{"formula": "8H-silicon carbide", "sg": "P63mc", "xc": "HSE06 hybrid DFT", "calculated band gap [eV]": 2.7, "lab value": "band gap = 2.86 eV (8H, indirect, exciton gap)"}
{"formula": "Ag2TlBSe4", "sg": "I-4", "xc": "DFT (PBEsol)", "formation energy [eV per atom]": -0.1}
{"formula": "AgSc2AsSe2", "sg": "I-4m2", "xc": "HSE06 hybrid DFT", "calculated smallest direct gap [eV]": 2.424, "hole mass (harmonic mean over directions) [m_e]": 0.987}
{"formula": "Zr3S2Se4", "sg": "R3", "case": "-1% uniaxial strain along [0001]", "xc": "PET-OMat-S+D3(BJ) (machine-learned potential)", "energy relative to the unstrained cell [meV/atom]": 0.433, "uniaxial stress, positive in tension [GPa]": -0.578}
{"formula": "Si7C", "sg": "I-42m", "xc": "DFT (PBEsol)", "elastic constant C33 [GPa]": 186.3, "elastic constant C44 [GPa]": 90.38, "Poisson's ratio (Hill average)": 0.232, "Vickers hardness (empirical estimate) [GPa]": 11.23, "longitudinal speed of sound in a polycrystal [km/s]": 9.163, "transverse speed of sound in a polycrystal [km/s]": 5.414}
{"formula": "In3AlAs3P", "sg": "R3m", "xc": "r2SCAN meta-GGA", "volume [Å³ per atom]": 26}
{"formula": "ordered FrAuSe0.75S0.25", "sg": "Imm2", "case": "pressurized to 1.5 GPa", "xc": "r2SCAN meta-GGA", "volume [Å³ per atom]": 35}
{"formula": "BaAuBSe3", "sg": "C2/m", "case": "at 6 GPa", "xc": "HSE06 hybrid DFT", "calculated band gap [eV]": 1.1}